First-principles data

| crystal | space group | method | lowest optical phonon frequency at Γ (imaginary shown as negative) [1/cm] |
|---|---|---|---|
| SrCaBiBr | R3m | r2SCAN meta-GGA | 47.33 |